First-principles data

At the r2SCAN meta-GGA level, CdLa2MnO6 (R3) (R3 order with 71% unlike pairs) shows a volume of 14 Å³/atom.

According to PET-OMat-S (machine-learned potential), Ca2CuRh3 (R-3m) has a shear modulus (Hill average) of 46.82 GPa, a Young's modulus (Hill average) of 122.6 GPa, an elastic constant C11 of 188.2 GPa, an elastic constant C12 of 93.84 GPa, an elastic constant C13 of 59.86 GPa and an elastic constant C33 of 170.0 GPa.

At the v2-sregTM level, AuIr2Zr (P4/mmm, tetragonal) (under uniaxial strain of -2% in the [001] direction) shows a density of states within about 0.2 eV of the Fermi level of 0.731 states/eV per atom and a mean Fermi velocity of 3.493 10⁵ m/s.

According to DFT (PBEsol), AlGa3N2As2 (Pm, monoclinic) has a density of states within about 0.2 eV of the Fermi level of 0.052 states/eV per atom.

According to r2SCAN meta-GGA, Ga2Al5P4As3 (R3m) (+0.5% biaxial strain in the (10-10) plane) has a hole mass (harmonic mean over directions) of 0.312 m_e, an energy relative to the unstrained cell of 0.557 meV/atom and a mean in-plane stress, positive in tension of 0.859 GPa.

According to HSE06 hybrid DFT, ScHfTaO6 (P-31c) (-1.5% biaxial strain in the (0001) plane) has a strain normal to the (0001) plane of 1.710 %.

At the vdW-DF2 level, Pb7Se3Te4 (R-3m, rhombohedral) (under uniaxial strain of +1.6% in the [0001] direction) shows a hole mass (harmonic mean over directions) of 0.131 m_e.

At the MS-PBEl level, Bi3Ga7As2Sb2 (R3m, rhombohedral) (remark: doubtful: it includes the strain energy of another functional's geometry) shows a formation energy of -0.1 eV/atom.